Calculated properties

We ran PBEsol+DMFT on trigonal Al4CuTi (space group P3m1) and found that its largest screened d-shell local moment in the paramagnetic phase is 0.229 Bohr magnetons, its largest unscreened (instantaneous) d-shell local moment is 1.669 Bohr magnetons and its mass enhancement m*/m is 1.115.
When orthorhombic MgO5TiZr (space group Cmc21) is calculated with PBEsol+DMFT, the largest screened d-shell local moment in the paramagnetic phase is 0.023 Bohr magnetons and the largest unscreened (instantaneous) d-shell local moment is 1.167 Bohr magnetons.
When orthorhombic Co2Lu2Mn (space group Immm) (in the unit cell of Y2MnCo2) is calculated with PBEsol+DMFT, the largest screened d-shell local moment in the paramagnetic phase is 2.925 Bohr magnetons and the largest unscreened (instantaneous) d-shell local moment is 3.242 Bohr magnetons.
When tetragonal AlFe2 (space group I4/mmm) is calculated with PBEsol+DMFT, the largest screened d-shell local moment in the paramagnetic phase is 1.116 Bohr magnetons, the largest unscreened (instantaneous) d-shell local moment is 2.014 Bohr magnetons and the mass enhancement m*/m is 2.845.
When 3R-MoSSe (at p = 4 GPa) is calculated with PBEsol+DMFT, the largest screened d-shell local moment in the paramagnetic phase is 0.000 Bohr magnetons and the largest unscreened (instantaneous) d-shell local moment is 1.735 Bohr magnetons.
We ran PBEsol+DMFT on tetragonal Ba2CrO5SV (space group I4mm) (remark: not the ground state) and found that its largest screened d-shell local moment in the paramagnetic phase is 2.959 Bohr magnetons and its largest unscreened (instantaneous) d-shell local moment is 3.145 Bohr magnetons.
When orthorhombic Mg3O4V (space group Cmmm) is calculated with PBEsol+DMFT (remark: not the ground state), the largest screened d-shell local moment in the paramagnetic phase is 2.912 Bohr magnetons and the largest unscreened (instantaneous) d-shell local moment is 2.986 Bohr magnetons.
We ran PBEsol+DMFT on hexagonal AuO2Rh (space group P63/mmc) and found that its largest screened d-shell local moment in the paramagnetic phase is 0.024 Bohr magnetons and its largest unscreened (instantaneous) d-shell local moment is 1.009 Bohr magnetons.
We ran PBEsol+DMFT on trigonal Na2NiO2 (space group P-3m1) and found that its largest screened d-shell local moment in the paramagnetic phase is 1.664 Bohr magnetons, its largest unscreened (instantaneous) d-shell local moment is 1.785 Bohr magnetons and its mass enhancement m*/m is 3.442.
We ran PBEsol+DMFT on cubic SnTaTi2 (space group Fm-3m) and found that its largest screened d-shell local moment in the paramagnetic phase is 0.117 Bohr magnetons, its largest unscreened (instantaneous) d-shell local moment is 1.646 Bohr magnetons and its mass enhancement m*/m is 1.138.
When L12 MnZn3 is calculated with PBEsol+DMFT (remark: not the ground state), the largest screened d-shell local moment in the paramagnetic phase is 2.533 Bohr magnetons and the largest unscreened (instantaneous) d-shell local moment is 2.897 Bohr magnetons.
We ran PBEsol+DMFT on tetragonal K2Se4TlV (space group I-42m) (ε_[001] = +1%, uniaxial) and found that its largest screened d-shell local moment in the paramagnetic phase is 0.000 Bohr magnetons and its largest unscreened (instantaneous) d-shell local moment is 1.737 Bohr magnetons.
We ran PBEsol+DMFT on Ti2W3 (space group R-3m) and found that its largest screened d-shell local moment in the paramagnetic phase is 0.189 Bohr magnetons, its largest unscreened (instantaneous) d-shell local moment is 1.611 Bohr magnetons and its mass enhancement m*/m is 1.112.
We ran PBEsol+DMFT on orthorhombic Mn3RuSi4Y2 (space group C222) and found that its largest screened d-shell local moment in the paramagnetic phase is 2.591 Bohr magnetons and its largest unscreened (instantaneous) d-shell local moment is 2.981 Bohr magnetons.
When TiIr3 (space group R-3m) is calculated with PBEsol+DMFT, the largest screened d-shell local moment in the paramagnetic phase is 0.043 Bohr magnetons, the largest unscreened (instantaneous) d-shell local moment is 1.565 Bohr magnetons and the mass enhancement m*/m is 1.015.
When L12 TiPt3 (space group Pm-3m) (at 4 GPa) is calculated with PBEsol+DMFT, the largest screened d-shell local moment in the paramagnetic phase is 0.109 Bohr magnetons, the largest unscreened (instantaneous) d-shell local moment is 1.554 Bohr magnetons and the mass enhancement m*/m is 1.077.
When tetragonal InTi (space group P4/mmm) (in the unit cell of TiAl) is calculated with PBEsol+DMFT, the largest screened d-shell local moment in the paramagnetic phase is 0.280 Bohr magnetons, the largest unscreened (instantaneous) d-shell local moment is 1.670 Bohr magnetons and the mass enhancement m*/m is 1.300.
When NbZn2Ga (space group P4/mmm) is calculated with PBEsol+DMFT, the largest screened d-shell local moment in the paramagnetic phase is 0.083 Bohr magnetons, the largest unscreened (instantaneous) d-shell local moment is 1.726 Bohr magnetons and the mass enhancement m*/m is 1.082.
We ran PBEsol+DMFT on rhombohedral Ru3SiZr2 (space group R-3m) and found that its largest screened d-shell local moment in the paramagnetic phase is 0.113 Bohr magnetons, its largest unscreened (instantaneous) d-shell local moment is 1.501 Bohr magnetons and its mass enhancement m*/m is 1.121.
We ran PBEsol+DMFT on TaRhAuMn (space group I-4m2) and found that its largest screened d-shell local moment in the paramagnetic phase is 2.898 Bohr magnetons and its largest unscreened (instantaneous) d-shell local moment is 3.212 Bohr magnetons.
When CrAg5 (space group Cmmm) is calculated with PBEsol+DMFT, the largest screened d-shell local moment in the paramagnetic phase is 4.563 Bohr magnetons and the largest unscreened (instantaneous) d-shell local moment is 4.613 Bohr magnetons.
When NiSnO3 (space group R3c) is calculated with PBEsol+DMFT (remark: not the ground state), the largest screened d-shell local moment in the paramagnetic phase is 1.883 Bohr magnetons and the largest unscreened (instantaneous) d-shell local moment is 1.915 Bohr magnetons.
When Mo3N (space group P6322) is calculated with PBEsol+DMFT, the largest screened d-shell local moment in the paramagnetic phase is 0.083 Bohr magnetons, the largest unscreened (instantaneous) d-shell local moment is 1.775 Bohr magnetons and the mass enhancement m*/m is 1.138.
When rhombohedral La2NiSi (space group R3m) is calculated with PBEsol+DMFT, the largest screened d-shell local moment in the paramagnetic phase is 0.052 Bohr magnetons, the largest unscreened (instantaneous) d-shell local moment is 1.032 Bohr magnetons and the mass enhancement m*/m is 1.085.